First-principles data

With DFT-LDA, we obtain for Mg3Cd3P4 [P-42m] (remark: doubtful: the gap is so narrow that the bands may be inverted) an electron effective mass of 0.06 electron masses.